Calculated properties

With G0W0@ωB97X-D3(BJ)//ωB97X-D3(BJ), we obtain for gaseous SnCl3(dmae) (name: trichloro(2-dimethylaminoethoxo)tin) (remark: not checked against measurements) a binding energy of occupied level 20 (counted from the highest, with levels of like energy grouped) of 18.1 eV, a binding energy of occupied level 21 (counted from the highest, with levels of like energy grouped) of 20.3 eV, a binding energy of occupied level 22 (counted from the highest, with levels of like energy grouped) of 22.1 eV, a binding energy of occupied level 23 (counted from the highest, with levels of like energy grouped) of 24.1 eV, a binding energy of occupied level 24 (counted from the highest, with levels of like energy grouped) of 24.3 eV and a binding energy of occupied level 25 (counted from the highest, with levels of like energy grouped) of 24.6 eV.

With G0W0@ωB97X-D3(BJ)//ωB97X-D3(BJ), we obtain for gaseous InCl3(py) (name: trichloro(pyridine)indium) (remark: not checked against measurements) a binding energy of occupied level 20 (counted from the highest, with levels of like energy grouped) of 25.3 eV, a binding energy of occupied level 21 (counted from the highest, with levels of like energy grouped) of 25.5 eV, a binding energy of occupied level 22 (counted from the highest, with levels of like energy grouped) of 25.7 eV, a binding energy of occupied level 23 (counted from the highest, with levels of like energy grouped) of 26.6 eV and a binding energy of occupied level 24 (counted from the highest, with levels of like energy grouped) of 30.8 eV.

Calculations on gaseous ZnEt2(NHMe2) (name: (dimethylamine)diethylzinc) with G0W0@ωB97X-D3(BJ)//ωB97X-D3(BJ) (remark: not checked against measurements) yield a binding energy of occupied level 20 (counted from the highest, with levels of like energy grouped) of 19.4 eV, a binding energy of occupied level 21 (counted from the highest, with levels of like energy grouped) of 21.7 eV, a binding energy of occupied level 22 (counted from the highest, with levels of like energy grouped) of 23.1 eV, a binding energy of occupied level 23 (counted from the highest, with levels of like energy grouped) of 23.6 eV and a binding energy of occupied level 24 (counted from the highest, with levels of like energy grouped) of 29.1 eV.

With G0W0@ωB97X-D3(BJ)//ωB97X-D3(BJ), we obtain for gaseous Al(acac)3 (name: tris(acetylacetonato)aluminium) (remark: not checked against measurements) a binding energy of occupied level 20 (counted from the highest, with levels of like energy grouped) of 18.9 eV, a binding energy of occupied level 21 (counted from the highest, with levels of like energy grouped) of 19.1 eV, a binding energy of occupied level 22 (counted from the highest, with levels of like energy grouped) of 22.4 eV, a binding energy of occupied level 23 (counted from the highest, with levels of like energy grouped) of 23.7 eV, a binding energy of occupied level 24 (counted from the highest, with levels of like energy grouped) of 24.4 eV and a binding energy of occupied level 25 (counted from the highest, with levels of like energy grouped) of 31.1 eV.

Calculations on gaseous Te(NH2)(NEt2) (name: amido(diethylamido)tellurium) with G0W0@ωB97X-D3(BJ)//ωB97X-D3(BJ) (remark: not checked against measurements) yield a binding energy of occupied level 20 (counted from the highest, with levels of like energy grouped) of 27.6 eV.